Computed values

formula	space group	system	functional	remark	result
V6MnCo	Cmmm	-	GGA-PBEsol	-	average DOS within approximately ±0.4 eV of the Fermi level 0.872 states/eV per atom
ordered Sn0.5Ge0.5	No. 38	-1.5% uniaxial strain along [100]	PET-OMAD-S (machine-learned potential)	doubtful: it relaxed to a cell whose proportions differ from the given one's by over 8%	energy difference ΔE with respect to the unstrained lattice 0.083 meV per atom; axial stress under uniaxial loading (tensile positive) -0.043 GPa
C8H4I2O2	No. 15	-	rev-vdW-DF2	doubtful	harmonic mean of the directional hole effective masses 4.660 mₑ
PtCoMnHf	No. 47	-	DFT-LDA	without LO-TO splitting	highest Γ-point phonon frequency 262 1/cm